first-order saddle point on the gas-phase protolysis pathway from HfI₄ + CH₃SH to Hf(CH₃S)I₃ + HI, singlet path by ωB97X-D3(BJ) → magnitude of the imaginary wavenumber 433 cm-1, d(Hf–C) of the additional bond between the reactants 2.80 angstrom, Mayer bond order (MBO) of the additional Hf–C bond linking the reactants 0.18, q_Hirshfeld (first reactant fragment) -0.03 e